According to PBEsol, a Zr3RuRh2(10-10) slab in P-3m1, No. 164 (d_slab = 8.0 Å) has a WF of 3.72 eV.
According to PBEsol, a (001)-cut slab of BaMgS2 (roughly 9 angstroms thick, using the ordered phase's crystallographic axes, outermost barium atoms replaced by strontium) has an E_vac − E_CBM of 2.31 eV.
According to r2SCAN, the (100) surface of YPt3As in I4mm (4.0 Å film) has an E_surf of 1.27 J m-2.
According to PBEsol, V2PtSi2 in P4/mbm, No. 127 has a ΔHf of -0.60 eV per atom.
According to PET-OMat-S (machine-learned potential), Li2Ga22Ge3 in P1, No. 1 (well-separated dopants) (remark: doubtful: the cells may differ in a second way, such as a distortion that only some of them made, so their differences needn't come from the stated change) has an energy of the pair relative to the two isolated defects of -0.202 eV.
At the r2SCAN level, Ti3Rh4Pd in P4/mmm shows a cell length a of 4.194 Å, a lattice parameter c of 6.671 Å, a calculated density of 9.365 g cm⁻³, a mean nearest-neighbour distance of 2.638 Å and a mean Pd–neighbor distance (12 nearest neighbors) of 2.834 Å.
According to r2SCAN, a P_N center (site 3 of 3) in Ti2Nb2CN3 in P4mm, No. 99 (on 1 of 12 sublattice sites) has an energy of substitution of 3.65 eV.
According to LDA, V3Mo3Sb2 in R32, No. 155 has a D(E) averaged from about 0.4 eV below to about 0.4 eV above EF of 0.644 states/eV per atom.
According to r2SCAN, a neutral B_i center in Sr2Ir3CuGa4 in P-4m2, No. 115 (30-atom supercell, elemental reference states) has an E_form of 0.76 eV.
According to HSE06, Ti8AlS9 in R3m, No. 160 (well-separated dopants) (remark: doubtful: it includes the strain energy of another functional's geometry) has an energy of the pair relative to the two isolated defects of 0.018 eV.
According to PBEsol, a Sb_Te center (next to 2 Cd and 2 Zn) in ordered Cd0.25Zn0.75S0.25Te0.75 in Pmm2, No. 25 (on 1 of 12 sublattice sites) (remark: doubtful: the moment doesn't fit the electron count, so bands are partly filled on this k-mesh) has a total magnetic moment per cell of 0.556 Bohr magnetons and a maximum atom-resolved spin moment of 0.105 Bohr magnetons.
According to HSE06, a two-dimensional crystal of Sc2SbAsSTe5 (remark: doubtful: it includes the strain energy of another functional's geometry) has a ΔE_mix vs. isostructural 2D Sc2Sb2STe5 and 2D Sc2As2STe5 of 7.193 meV/atom.